Simulation summary

| crystal | symmetry | method | atomic volume [Å3/atom] |
|---|---|---|---|
| CoMoCu | P4/nmm, #129 | AM05 | 12 |